Simulation summary

[HSE06] Fe on W's site beside O on Se's site in free-standing monolayer 2H-WSe2 (remark: a hybrid suits the metal reservoir poorly; not checked against measurements): formation energy when neutral (from bcc Fe, O2 gas, bcc W and solid Se) = 1.14 eV